First-principles data

Calculations on monoclinic Bi3GeVMoO12 in Cc with r2SCAN meta-GGA yield a bulk modulus of 113 GPa.
Calculations on trigonal MnReSbO7 in P-3 with r²SCAN+U+rVV10 yield a bulk modulus of 56 GPa.
Calculations on orthorhombic GaN in Pbca with r2SCAN meta-GGA yield a bulk modulus of 193 GPa. In experiments on GaN (wurtzite, P63mc), the bulk modulus is 210 GPa (Brillouin scattering).
With r²SCAN+rVV10, we obtain for orthorhombic BaLa2PdPt2 in Cmcm a bulk modulus of 53 GPa.
Calculations on orthorhombic ordered Mg0.25Zn0.75O in Pmn21 with r2SCAN meta-GGA yield a bulk modulus of 143 GPa.